compound; symmetry; functional; remark; mixing enthalpy (reference states: V and Ta, both in space group Im-3m) [meV/atom]
TaV; Pm-3m; WC; doubtful: it includes the strain energy of another functional's geometry; 28.85